Computed values

| compound | space group | theory | lightness (L*) | a* value | b* value | chroma C* |
|---|---|---|---|---|---|---|
| Sn<sub>5</sub>AsSe<sub>4</sub> | I4/m, tetragonal | r2SCAN+rVV10 | 85 | -4 | -1 | 4 |
| LuAuSi (lutetium gold silicide) | P-6m2, hexagonal | r2SCAN | 81 | -4 | 7 | 8 |
| SrMo<sub>6</sub>Te<sub>6</sub> (strontium molybdenum telluride) | P-6, hexagonal | r2SCAN+rVV10 | 71 | 1 | -4 | 5 |
| Ni-Zn-Ga compound Ni<sub>6</sub>ZnGa | P4/mmm, tetragonal | r2SCAN | 85 | -1 | 5 | 5 |